Simulation summary

At the PBE+D3(BJ) level, Mg₆S₄TeSe (P3, trigonal) (remark: doubtful: it includes the strain energy of another functional's geometry) shows an energy of mixing from Mg3S2Se and Mg3S2Te in the P31m structure of -0.975 meV/atom.